{"formula": "Ti10GaSb6", "sg": "P-31m, no. 162", "xc": "DFT-r2SCAN", "ε_1 at 633 nm": 0.16, "imaginary relative permittivity (2nk) at 633 nm": 17}
{"formula": "Sc3Sn2", "sg": "P4/mbm", "xc": "DFT-r2SCAN", "ε_1 at 633 nm": 1.6, "imaginary relative permittivity (2nk) at 633 nm": 16}
{"formula": "Co3Ni", "sg": "R-3m, no. 166", "xc": "DFT-r2SCAN", "ε_1 at 633 nm": -12, "imaginary relative permittivity (2nk) at 633 nm": 21}
{"formula": "La4RhSe2S", "sg": "P2/m, no. 10", "xc": "r2SCAN+rVV10", "ε_1 at 633 nm": 3.4, "imaginary relative permittivity (2nk) at 633 nm": 6.7}
{"formula": "MgPd4Ag3", "sg": "I4/mmm, no. 139", "xc": "DFT-r2SCAN", "ε_1 at 633 nm": -6.2, "imaginary relative permittivity (2nk) at 633 nm": 17}
{"formula": "Ba2Ru2Ga5", "sg": "P4/mmm, no. 123", "xc": "DFT-r2SCAN", "ε_1 at 633 nm": 7.5, "imaginary relative permittivity (2nk) at 633 nm": 8.9}
{"formula": "Ta2CrMn", "sg": "Fm-3m, no. 225", "xc": "DFT-r2SCAN", "ε_1 at 633 nm": 12, "imaginary relative permittivity (2nk) at 633 nm": 28}
{"formula": "Hf6CuTe2", "sg": "P-62m, no. 189", "xc": "DFT-r2SCAN", "ε_1 at 633 nm": 1.7, "imaginary relative permittivity (2nk) at 633 nm": 17}
{"formula": "La2IrAu3Ge4", "sg": "P4mm, no. 99", "xc": "DFT-r2SCAN", "ε_1 at 633 nm": 0.97, "imaginary relative permittivity (2nk) at 633 nm": 14}
{"formula": "Ti3Ni2IrGa3", "sg": "P-62m, no. 189", "xc": "DFT-r2SCAN", "ε_1 at 633 nm": 15, "imaginary relative permittivity (2nk) at 633 nm": 29}
{"formula": "BaRh2GaGe", "sg": "I4mm, no. 107", "xc": "DFT-r2SCAN", "ε_1 at 633 nm": 1.3, "imaginary relative permittivity (2nk) at 633 nm": 16}
{"formula": "Y2Rh3Zn", "sg": "P6_3/mmc, no. 194", "xc": "DFT-r2SCAN", "ε_1 at 633 nm": -2.0, "imaginary relative permittivity (2nk) at 633 nm": 23}
{"formula": "Sr6Au5As", "sg": "Immm, no. 71", "xc": "DFT-r2SCAN", "ε_1 at 633 nm": -2.7, "imaginary relative permittivity (2nk) at 633 nm": 9.7}
{"formula": "Au2SbTe", "sg": "R-3m, no. 166", "xc": "DFT-r2SCAN", "ε_1 at 633 nm": -19, "imaginary relative permittivity (2nk) at 633 nm": 16}
{"formula": "Ru3Si", "sg": "P4/mmm", "xc": "DFT-r2SCAN", "ε_1 at 633 nm": -10, "imaginary relative permittivity (2nk) at 633 nm": 27}
{"formula": "Ba2PtBi2", "sg": "C2/m, no. 12", "xc": "r2SCAN+rVV10", "ε_1 at 633 nm": 6.3, "imaginary relative permittivity (2nk) at 633 nm": 9.8}
{"formula": "Fe5Si", "sg": "Cmmm, no. 65", "xc": "DFT-r2SCAN", "ε_1 at 633 nm": -4.9, "imaginary relative permittivity (2nk) at 633 nm": 21}
{"formula": "rhombohedral Ni3Se2", "sg": "R32", "xc": "DFT-r2SCAN", "ε_1 at 633 nm": -8.5, "imaginary relative permittivity (2nk) at 633 nm": 16}
{"formula": "Ti2AlB2", "sg": "Cmmm", "xc": "DFT-r2SCAN", "ε_1 at 633 nm": 4.6, "imaginary relative permittivity (2nk) at 633 nm": 17}
{"formula": "Ba2Pt4InSn", "sg": "P-3m1", "xc": "DFT-r2SCAN", "ε_1 at 633 nm": -3.9, "imaginary relative permittivity (2nk) at 633 nm": 7.4}
{"formula": "CeTcSi", "sg": "Pnma", "xc": "DFT-r2SCAN", "ε_1 at 633 nm": 2.4, "imaginary relative permittivity (2nk) at 633 nm": 24}
{"formula": "BaAuZn", "sg": "Immm", "xc": "DFT-r2SCAN", "ε_1 at 633 nm": -8.1, "imaginary relative permittivity (2nk) at 633 nm": 11}
{"formula": "TiZnAl2", "sg": "P4/mmm", "xc": "DFT-r2SCAN", "ε_1 at 633 nm": 9.4, "imaginary relative permittivity (2nk) at 633 nm": 23}
{"formula": "Y3Pt7Ga4", "sg": "C2/m, no. 12", "xc": "DFT-r2SCAN", "ε_1 at 633 nm": 2.3, "imaginary relative permittivity (2nk) at 633 nm": 18}
{"formula": "Sc2MgSi2", "sg": "P4/mbm", "xc": "DFT-r2SCAN", "ε_1 at 633 nm": 5.3, "imaginary relative permittivity (2nk) at 633 nm": 23}
{"formula": "Y4GeCBi", "sg": "Cmcm, no. 63", "xc": "DFT-r2SCAN", "ε_1 at 633 nm": 8.6, "imaginary relative permittivity (2nk) at 633 nm": 11}
{"formula": "Sc3Co2Al", "sg": "P4/mmm", "xc": "DFT-r2SCAN", "ε_1 at 633 nm": 7.8, "imaginary relative permittivity (2nk) at 633 nm": 16}
{"formula": "Hf2Al3C4", "sg": "P6_3/mmc, no. 194", "xc": "DFT-r2SCAN", "ε_1 at 633 nm": 12, "imaginary relative permittivity (2nk) at 633 nm": 5.0}
{"formula": "Nb2Se", "sg": "P4/nmm, no. 129", "xc": "r2SCAN+rVV10", "ε_1 at 633 nm": 0.75, "imaginary relative permittivity (2nk) at 633 nm": 19}
{"formula": "MgCu4Sn", "sg": "F-43m, no. 216", "xc": "DFT-r2SCAN", "ε_1 at 633 nm": -26, "imaginary relative permittivity (2nk) at 633 nm": 36}
{"formula": "HfTi3Pd2", "sg": "P4mm, no. 99", "xc": "DFT-r2SCAN", "ε_1 at 633 nm": -8.9, "imaginary relative permittivity (2nk) at 633 nm": 27}
{"formula": "Ba2GeBi5", "sg": "I4mm, no. 107", "xc": "r2SCAN+rVV10", "ε_1 at 633 nm": -3.6, "imaginary relative permittivity (2nk) at 633 nm": 23}